silicon-I, (H$_{\mathrm{i}}$–C$_{\mathrm{i}}$) defect complex, lowest-energy configuration for each charge state
functional: HSE06 hybrid DFT
change in defect formation energy at -1.5% volumetric strain under hydrostatic deformation, charge state 0: 84 meV
change in defect formation energy at +1.5% volumetric strain under hydrostatic deformation, charge state 0: -83 meV
ΔE$_{f}$ at -2% biaxial strain in the (001) plane, lowest-energy defect orientation, q = 0: -214 meV
ΔE$_{f}$ at +2% biaxial strain in the (001) plane, lowest-energy defect orientation, q = 0: -325 meV
ΔE$_{form}$ (-1% strain, uniaxial stress ∥ [110], q = 0, most stable orientation): -100 meV
ΔE$_{form}$ (+1% strain, uniaxial stress ∥ [110], q = 0, most stable orientation): -81 meV

gaseous SnH3Ph, name: trihydrido(phenyl)tin
functional: PBE0-D3(BJ)//ωB97X-D3(BJ)
remark: not checked against measurements
vertical IP: 9.04 eV
adiabatic ionisation energy: 8.74 eV

ScAl [Pm$\bar{3}$m], Al on Sc's site paired with one Sc vacancy
functional: r2SCAN meta-GGA
remark: this method missed its lab check on diffusion in compounds
effective defect formation energy in the stoichiometric compound at 300 °C: 1.63 eV

HNiPr2 adsorbed on α-cristobalite SiO2(101) with 4.9 single silanols per nm², coverage 0.61 per nm², intact
functional: RPBE-D3//r2SCAN+rVV10
remark: the same calculation in r2SCAN+rVV10 missed its lab check
binding energy to the surface (negative if bound): -0.97 eV

polar Pca2₁ phase of HfO$_{2}$ with 9.38 cat.% Sc and 9.38 cat.% P, no applied stress, one SQS realization with cell contents Hf$_{26}$Sc$_{3}$P$_{3}$O$_{64}$
functional: r2SCAN+rVV10
remark: not checked against measurements
VRH bulk modulus: 157 GPa
shear modulus (Voigt–Reuss–Hill average): 80 GPa

subsurface C interstitial at the Ir(211) stepped surface, 1.4 C nm⁻², minimum-energy subsurface site no deeper than 2.15 Å
functional: r2SCAN+rVV10 on rescaled rev-vdW-DF2 geometries
remark: the same calculation in rev-vdW-DF2 missed its lab check on pure metals
carbon absorption energy from CH$_{4}$ gas with release of 2 H$_{2}$ to the gas phase (positive = endothermic): 2.57 eV
energy relative to adsorbed C: 1.24 eV

Ta(NH)Br$_{4}$* + H* → Ta(NH)Br$_{3}$* + HBr* on the N-terminated ε-TaN(10$\bar{1}$1) surface
functional: RPBE//rev-vdW-DF2
remark: only an estimate, as no saddle converged; the top lies below the separated reactants or products
energy barrier measured from the isolated adsorbed reactants: 1.61 eV

the gas-phase dissociation W(CO)4(PH3)⁺ → W(CO)4⁺ + PH3
functional: ωB97M-V//ωB97X-D3(BJ)
remark: not checked against measurements; far from the other functionals
fragmentation energy at 0 K: 2.04 eV